Crystal	Symmetry	Method	Remark	net magnetic moment μ [μB/atom]
Hf3MnSr24O32	Pm-3m, No. 221	r²SCAN	the magnetic order is undecided	0.05
Ir2La4I	R-3m, No. 166	r2SCAN+D4	-	0.00